DFT results

| crystal | case | functional | remark | initial-state chemical shift of the O 1s binding energy from its mean in the defect-free film [eV] | ΔE<sub>B</sub>(O 1s, initial state) with respect to the same site in the defect-free cell [eV] |
|---|---|---|---|---|---|
| amorphous InGaZnO_x (In/Ga/Zn molar ratio 3/2/1) | O atom (bonded to 4 In; 3.58 Å from the defect) at interstitial H (charge +1; as a hydroxyl; nearest metals Zn at 2.4 Å, In at 2.5 Å, Zn at 2.5 Å, Ga at 2.6 Å and Zn at 2.7 Å) | r²SCAN | not checked against measurements; a learned potential made the glass; without the cell's charged background, about 0.2 eV higher per unit of positive charge; with the core hole its sign may differ | 0.08 | 0.08 |
| indium gallium oxide (amorphous, 1 In per 5 Ga) | O atom (bonded to 3 Ga; 3.88 Å from the defect) at an O vacancy (charge 0; the missing O was bonded to 3 Ga; nearest metals Ga at 1.4 Å, Ga at 1.7 Å, Ga at 2.8 Å, Ga at 3.1 Å and Ga at 3.3 Å) | r²SCAN | not checked against measurements; a learned potential made the glass; includes a lasting rearrangement of the glass; with the core hole its sign may differ | 0.34 | -0.07 |